Computed values

Within PBE+D3, laitakarite (Bi4Se3) (R-3m, No. 166) is found to have a calculated electronic gap between occupied and empty levels of 0.155 eV.